formula & case & theory & ⟨d$_{NN}$⟩ [Å] & out-of-plane distance between the outermost atoms [Å] & minimum distance d$_{min}$ from a substitution site to any atom in the rest of the slab [Å] \\
\hline
Sc$_{2}$Pt$_{3}$Si$_{2}$ & slab cut parallel to the (010) plane, ca. 13 Å thick, outermost scandium exchanged for yttrium & GGA-PBEsol & 2.524 & 11.67 & 2.863 \\